one Cr atom on free-standing graphene with a single C vacancy whose 3 rim atoms are replaced by N by HSE06+rVV10 on r²SCAN+rVV10 geometries (remark: not checked against measurements; the saddle is unconfirmed; leaving the opening costs more) => barrier to pass through the sheet from where it lands 2.07 eV
gaseous Sn(SiH3)2, name: bis(silyl)tin by ωB97X-D3(BJ) => Hirshfeld charge on the Sn atom 0.19 e, Hirshfeld charge on each silyl ligand -0.10 e
Hf on Ti(0001) in pseudomorphic registry by r²SCAN+rVV10 => biaxial misfit strain (positive if stretched) (against its own hcp (0001)) -8.1 %
Cl-loss channel forming MoClBr<sub>2</sub>⁻ in DEA to gaseous MoCl<sub>2</sub>Br<sub>2</sub> by r²SCAN-D4//ωB97X-D3(BJ) (remark: not checked against measurements) => thermochemical threshold energy at 0 K 1.23 eV